Sc4AgZn5 [P4/mmm], (110) surface, 6.9 Å film by HSE06 (remark: doubtful: it includes the strain energy of another functional's geometry) → γ_surf 1.30 J/m²
YCuO3 [Pnma], (100) surface, 12.4 Å film by MACE-MPA-0 (machine-learned potential) → γ_surf 0.92 J/m²
Mg4YCu2 [R-3m], (10-11) surface, 4.1 Å film by LDA (remark: doubtful: it includes the strain energy of another functional's geometry) → γ_surf 1.08 J/m²
As1 In1 Te1 Zn1 (11-20) [R3m, No. 160], film thickness 6.4 Å by r2SCAN → γ_surf 0.49 J/m²